Formula  System  Method  Remark  Result
clean Si(001)-2x1, Ge top layer  neutral S atom on Si's site, 2.36 nm² cell  r²SCAN+rVV10  this method missed its lab check; may include the trapping of the dopant's carrier  E_seg(9→2), negative = favourable -1.68 eV; ΔE(9→3) between dimer rows, negative when favorable -0.34 eV; ΔE_seg (L9 → L3, sub-dimer-row site), <0 favourable -1.19 eV; E(layer 4, between dimer rows) − E(layer 9) -0.30 eV
clean Ge(001)-2×1, strained by −3.0% in its plane  neutral Bi atom on Ge's site, 1.20 nm² cell  r²SCAN+rVV10  this method missed its lab check  E_seg(9→2), negative = favourable -1.03 eV; ΔE(9→3) between dimer rows, negative when favorable -0.50 eV; E(layer 4, between dimer rows) − E(layer 9) -0.44 eV; ΔE(9→4) under a dimer row, negative when favorable -0.36 eV; E_seg, 9th → 6th layer (negative if favorable) -0.19 eV